Calculated properties

Li2PtO2 (lithium platinum oxide) (Immm)
functional: DFT (r2SCAN)
remark: with spin-orbit coupling
energy above the lowest-energy combination of other phases: 40 meV/atom

La4Ga6O15 (Ima2)
functional: r²SCAN, of the electrons alone, at long wavelengths
refractive index anisotropy (Δn): 0.038
index of refraction: 1.961

ZnCrO4 (zinc chromium oxide) (Cmcm)
functional: ensemble Monte Carlo (on r²SCAN's valleys corrected by HSE06)
electron drift velocity at 300 kV/cm: 0.27 10⁷ cm/s

TlV2Cl8 (thallium vanadium chloride) (P-1)
functional: DFT (r2SCAN)
modulus of rigidity (G): 7 GPa
E: 17 GPa

KNdZnTe3 (potassium neodymium zinc telluride) (Cmcm)
functional: r²SCAN+rVV10
average volume per atom: 34 Å3/atom

SnW2O8 (tin tungsten oxide) (C2/c)
functional: the Bethe-Salpeter equation for an X-ray absorption spectrum (on r²SCAN's bands)
remark: at one of O's 4 sites
O K-edge XANES first-peak cross section (BSE): 1.65 Mb

Sc2InO (scandium indium oxide) (Cmcm), (0 6 1) facet
functional: DFT (r2SCAN)
surface energy σ: 1.2 J m⁻²

Zr3Nb2Ge3 (zirconium niobium germanide) (P63/mcm), (10-12) facet
functional: DFT (r2SCAN)
work function Φ: 4.0 eV